formula  symmetry  case  functional  remark  result
cuprite (Cu2O)  -  hydrogen–vacancy defect pair (H(i)–V(Cu))  HSE06 hybrid DFT  the host may rearrange around H_i(-1)  pairing energy (Fermi level at the conduction band minimum, positive = bound) 0.82 eV
InGaZnO4  P2/m  hafnium–gallium defect pair (Hf(In)–Ga(Zn)), an ordered alloy  HSE06 hybrid DFT  -  pairing energy (Fermi level at the valence band maximum, positive = bound) -0.23 eV; pairing energy (Fermi level in the middle of the gap, positive = bound) -0.23 eV; pairing energy (Fermi level at the conduction band minimum, positive = bound) -0.23 eV; pairing energy (neutral pair from neutral constituents, positive = bound) -0.23 eV